Simulation summary

Compound	Symmetry	Method	Result
Ca1 Li4 O8 Si2 Sr1	Pbcm	r²SCAN	average QTAIM charge of Li 0.89 e; average QTAIM charge of Sr 1.62 e; average QTAIM charge of Ca 1.61 e; average QTAIM charge of Si 3.30 e; average QTAIM charge of O -1.67 e
Ag2 Mg1 Zn1	Fm-3m	r²SCAN	average QTAIM charge of Mg 1.59 e; average QTAIM charge of Ag -0.83 e; average QTAIM charge of Zn 0.06 e
Ba2AgIn2	C2/m	r²SCAN	average QTAIM charge of Ba 1.15 e; average QTAIM charge of Ag -0.74 e; average QTAIM charge of In -0.78 e
Co3 Ni2 Rh2	C2/m	r²SCAN	average QTAIM charge of Co 0.25 e; average QTAIM charge of Ni 0.04 e; average QTAIM charge of Rh -0.42 e